First-principles data

crystal & space group & theory & result \\
\hline
orthorhombic CuZr2Y & Immm, orthorhombic & r2SCAN & yttrium 4d occupation number per atom 2.2; E_F-referenced center of mass of the occupied Y 4d partial DOS -1.71 eV; zirconium 4d occupation number per atom 3.1; E_F-referenced center of mass of the occupied Zr 4d partial DOS -1.33 eV; copper 3d occupation number per atom 9.7; E_F-referenced center of mass of the occupied Cu 3d partial DOS -3.23 eV \\
cubic Zn2AgPd & Fm-3m, cubic & r2SCAN & L* 95; CIELAB a* (+ red, − green) -9; CIELAB b* 40; chroma (C*_ab) 41 \\